Simulation summary

crystal, space group, system, functional, result, experiment
C₂₀H₈Cl₄N₂, P2₁/c, under 3 GPa, HSE06+D3(BJ), calculated smallest direct gap 0.817 eV, -
SbP₃Se₆, P2₁/m, -, N12-SX, calculated smallest direct gap 0.810 eV, -
Sn₄TeS₇, R3m, -, HSE06, calculated smallest direct gap 0.667 eV, -
2H-SnS2, P-3m1, +2.4% shear strain between [1-100] and [11-20], r²SCAN+D3(BJ), calculated smallest direct gap 2.225 eV, "unstrained SnS2 (CdI2 type, P-3m1): smallest direct gap = 2.88 eV (single crystal, forbidden direct transitions, optical absorption)"
Ba₃ZrTi₂O₉, Amm2, under 6 GPa, DD-RSH-CAM, calculated smallest direct gap 4.688 eV, -
MgLu₂O₄, Cmce, -, r²SCAN0, calculated smallest direct gap 6.582 eV, -
Na₅H₄F, R3̄m, under biaxial strain of -1% in the (0001) plane, HSE06, "calculated smallest direct gap 5.487 eV; energy relative to the unstrained cell 0.655 meV/atom; mean in-plane stress, positive in tension -0.707 GPa", -
InGaB₂N₄, P1, -, r2SCAN, calculated smallest direct gap 2.240 eV, -
NaNbWO₆, P4̄2₁m, under biaxial strain of +1% in the (001) plane, r2SCAN, calculated smallest direct gap 2.813 eV, -
PbZnTe₂, P3m1, lattice fixed to that of HgZnTe₂, HSE06, calculated smallest direct gap 1.206 eV, -
NaBa2Fe2N3, C2/c, -, HSE06, calculated smallest direct gap 1.848 eV; largest spin moment on one atom 3.181 μB, -
t-hafnium oxide, -, "uniaxial [110] strain of +1.6%, laterally clamped", HSE12, calculated smallest direct gap 6.832 eV, unstrained HfO2 (phase not stated): smallest direct gap = 5.9 eV
cinnabar CdTe, P3121, -, HSE12s, calculated smallest direct gap 1.143 eV; median energy of the optical transitions 4.326 eV, "CdTe (cubic, F-43m): band gap = 1.45 eV"
NaLaZr₂O₆, P4/mmm, -, r2SCAN, calculated smallest direct gap 3.895 eV, -
GaAl6BN8, P3m1, -, rev-vdW-DF2, calculated smallest direct gap 3.592 eV, -
PbCuSeF, P4/nmm, -, GW (G₀W₀@HSE06), calculated smallest direct gap 1.712 eV, -